First-principles data

(111)-stacked superlattice of perovskite-structured SrTiO3 and BaTiO3, alternating 1 and 3 cation layers, zero stress, space group R3m, pseudocubic axes with a ≤ b ≤ c
functional: PBEsol on r²SCAN+rVV10 geometries
remark: this method missed its lab check
optical relative permittivity parallel to a: 6.03
relative permittivity at optical frequencies for E ∥ b: 6.03
electronic (ion-clamped) permittivity along c: 6.05

the gas-phase dissociation GeH(NH2)2⁺ → GeH(NH2)⁺ + NH2
functional: ωB97M-V//ωB97X-D3(BJ)
remark: not checked against measurements
energy of dissociation at 0 K: 4.25 eV

bare Al(111) surface, etch step SF6(g) → 3 F (each on 1 Al) + SF3 (near the surface, with no covalent bond to it), where the SF3 is held as a cation (SF6 breaking its S-F bond), A = 1.10 nm² per surface cell
functional: r²SCAN+rVV10
remark: not checked against measurements
adsorption energy before reaction (negative if bound): -0.19 eV
reaction energy relative to the separated reactants: -4.69 eV

α-cristobalite SiO2(101) with 4.9 single silanols per nm², C atom (in C8H19MoN2O; bonded to N and 3 C; one of 2 alike) of the adsorbed product of the step O-Mo(NtBu)2(NMe2)* + H2O → O-Mo(NtBu)2(OH)* + HNMe2 (earlier: Mo(NtBu)2(NMe2)2 binds at O-H and loses NMe2 as HNMe2), coverage 0.61 per nm²
functional: r²SCAN ΔSCF on r²SCAN+rVV10 geometries
remark: not checked against measurements; the product may have lower forms
core-level C 1s binding-energy shift (relative to C bonded to N and 3 C in gaseous Mo(NtBu)2(NMe2)2): 0.42 eV
initial-state part of the C 1s shift (relative to C bonded to N and 3 C in gaseous Mo(NtBu)2(NMe2)2): 0.84 eV
final-state (screening) part of the C 1s shift (relative to C bonded to N and 3 C in gaseous Mo(NtBu)2(NMe2)2): -0.42 eV

wurtzite AlN with Ca on 8.33% of the cation sites and Zr on 8.33% of the cation sites, stress-free, one quasi-random Al40Ca4Zr4N48 cell, single domain
functional: DFT (PBEsol)
remark: not checked against measurements
elastic constant C11: 307 GPa
elastic constant C12: 135 GPa
elastic constant C13: 116 GPa
elastic constant C33: 263 GPa
elastic constant C44: 91 GPa

the second transition state in the aqueous cleavage of the Si-N bond of Si(NHSiH3)2F-NHSiH3 (a cluster model of silicon nitride) by water (helped by ethylenediamine), 3 further explicit waters, etchant at 1 mol/L, associative path; at this point: H transfer
functional: B3LYP-D4/C-PCM
interatomic distance r(Si-N) for the bond to the departing group: 1.739 Å
imag. freq. (abs. value): 376 cm-1

the reaction SiBrN(CH3)2* → N(CH3)2* + SiBr* on Si-terminated TaSi2(10-12)
functional: harmonic transition-state theory on rev-vdW-DF2
remark: this method missed its lab check on barriers
log10 of the forward rate constant in s⁻¹ at 200 °C: 8.7
log10 of the forward rate constant in s⁻¹ at 300 °C: 9.5
log10 of the forward rate constant in s⁻¹ at 400 °C: 10.0
log10 of the reverse reaction rate per site in s⁻¹ at unit coverages and 300 °C: 7.6

a-InGaZnO (In:Ga:Zn = 2:3:1), O atom (bonded to 2 In, 1 Ga and 1 Zn at 1.87 to 2.31 Å), defect-free, melt-quenched sample 1
functional: r²SCAN with semicore states
remark: such values missed their lab check; a learned potential made the glass
electric quadrupole coupling constant C_Q of the O-17 nucleus: 3.24 MHz

H2O on F-capped TiN(111), one full F layer on the next layer's N sites, molecular adsorption, coverage 1.08 nm⁻²
functional: r²SCAN+rVV10
remark: an idealized termination
net QTAIM charge of the adsorbate: 0.01 e
work function change upon adsorption: 0.04 eV

gas-phase reaction P(NCO)3 → P(NCO)2 + NCO
functional: ωB97M(2)//PBE0-D3(BJ)
remark: not checked against measurements
reaction enthalpy for bond cleavage at 298 K: 361.9 kJ mol⁻¹

rutile-type TiO2 with 1 P on the Ti sublattice and 1 N on the O sublattice per 8-formula-unit cell, most stable of the configurations tested, unstressed P1 structure, axes as in ideal rutile with a ≤ b
functional: PBEsol on r²SCAN+rVV10 geometries
remark: not checked against measurements
average phosphorus Born charge along a: 4.23 e
average Born dynamical charge of P along b: 4.33 e
site-averaged BEC of P along c: 4.92 e
average titanium Born charge along a: 5.30 e
average Born dynamical charge of Ti along b: 5.74 e
site-averaged BEC of Ti along c: 7.12 e

silicon (Si), Re_i defect, charge 0, spin 1/2, about D2 symmetry, nucleus: Si with 4 Si at 2.35 to 2.36 Å, 4.5 Å from the atom with the most spin, mean of 4 alike, the higher in isotropic coupling's size of 2 such
functional: hybrid DFT (HSE06)
remark: sensitive to the k-mesh
local spin population from Voronoi analysis: 0.007 electrons
site-projected net spin of s character (PAW sphere): 0.003 electrons
site-projected net spin of p character (PAW sphere): 0.002 electrons

rhodium silicide (RhSi) [#62], free-standing 0.64 nm thick (001) film, 8-atomic-layer slab, both surfaces Si-terminated, unrelaxed spacing of 0.93 Å to the subsurface Rh layer, T = 300 K, transport along [010]
functional: PBEsol + non-self-consistent spin-orbit coupling on rescaled r²SCAN geometries
remark: not checked against measurements
width-normalized ballistic conductance: 4.31 G₀/nm
area-normalized ballistic conductance: 0.526 ×10¹⁵ S/m²
ballistic conductance per unit area relative to bulk: 1.40
conductivity relative to bulk at the same constant relaxation time: 1.50

gas-phase dissociative ionization e⁻ + GaMe(AsH3) → Ga(AsH3)⁺ + CH3 + 2 e⁻
functional: r²SCAN-D4//ωB97X-D3(BJ)
remark: not checked against measurements
Eth (thermochemical, 0 K): 7.93 eV

SiH3* → SiH2* + H* on the Mo/Si-terminated (110) surface of tetragonal MoSi2
functional: optB88-vdW//rev-vdW-DF2
remark: the same calculation in rev-vdW-DF2 missed its lab check
activation energy from the adsorbed reactant: 0.26 eV

zinc-blende GaAs [F-43m], Br on As's site, charge +2, no free-carrier scattering, 1e20 defects/cm³
functional: r²SCAN + T-matrix and Boltzmann transport
remark: this method missed its lab check on dopants that give free carriers
lattice thermal conductivity κL at 300 K in the mass-only approximation for defect scattering: 42.5 W m-1 K-1

dissociation of gaseous Ir(CO)(PH3) into Ir(CO) and PH3
functional: B2GP-PLYP-D3(BJ)//ωB97X-D3(BJ)
remark: not checked against measurements
ΔE_diss(0 K): 1.90 eV

sodium–aluminum neutral-atom pair in isolation, energies in the center-of-mass system, collision at zero impact parameter, lowest state found
functional: scalar-relativistic PBE0
remark: not checked against measurements
turning-point distance for a collision energy of 1000 eV: 0.3445 Å
turning-point distance for a collision energy of 3000 eV: 0.2108 Å

Al(CH3)3Cl_ads + Rh(CO)2_ads → Al(CH3)2Cl_ads + Rh(CH3)(CO)2_ads over Rh(111)
functional: harmonic transition-state theory on RPBE//rev-vdW-DF2
remark: the barrier may be too low, as DFT didn't follow the whole path; only an estimate, as no saddle converged
log10 of the reverse reaction rate per site in s⁻¹ at unit coverages and 300 °C: 2.6

SiHCl adsorbed on Si-terminated NiSi2(111)
functional: r²SCAN+rVV10//rev-vdW-DF2
remark: the same calculation in rev-vdW-DF2 missed its lab check
formation energy w.r.t. SiH4(g) + HCl(g) + H2(g): -1.17 eV

3C-silicon carbide, Nb_C defect, q = +3, Nb relaxed off-site to a vacancy–interstitial-like geometry, no electron–phonon scattering, defect density 1e20 cm⁻³, T = 300 K, relaxation time approximation
functional: r²SCAN + T-matrix and Boltzmann transport
remark: this method missed its lab check on dopants that give free carriers; the defect's scattering is probably a little low; may not be converged in the phonon mesh
upper cutoff frequency for 50% of the cumulative phonon thermal conductivity: 1.8 THz
phonon MFP at 50% thermal conductivity accumulation: 3500 nm

gaseous SeMe2, name: dimethylselenium
functional: ωB97M-V//ωB97X-D3(BJ)
remark: not checked against measurements
adiabatic ionization energy: 8.22 eV

bare W(110) surface, tetraisopropoxohafnium adsorbed on a full inhibitor layer of butanethiol (bound by BuSH → C4H9* + S* + ½ H2; 2.7 per nm²), surface cell area 1.48 nm², p = 10 Pa
functional: transition-state theory on rev-vdW-DF2//r²SCAN+rVV10
remark: not checked against measurements; its electronic state is in doubt; with estimated vibrations
log10 of the equilibrium fractional coverage by the intact molecule at 250 °C, ignoring reactions: -8.1

gas-phase dissociative ionization e⁻ + tBuCOOH → CH3C(CH2)(CH3)C(O)OH + H⁺ + 2 e⁻, parent molecule: pivalic acid
functional: r²SCAN-D4//ωB97X-D3(BJ)
Eth (thermochemical, 0 K): 17.71 eV